Calculated properties

r2SCAN run on Nb2CoAl3 in P6_3/mmc finished: reflectance (450 nm) = 51 %, reflectance (550 nm) = 52 %, reflectance (633 nm) = 53 %, reflectance (650 nm) = 53 %